MgZrPt [Pnma, orthorhombic] was studied in r2SCAN, where its ⟨ε2^inter⟩ (800–2500 nm) equals 35.

Within r2SCAN, BaPd2S4 [P21/m, monoclinic] is found to have a C44 of 19.5 GPa, a C55 of 23.9 GPa, a C66 of 25.6 GPa, a C15 of -10.3 GPa, a C25 of -13.6 GPa and a C35 of 0.6 GPa.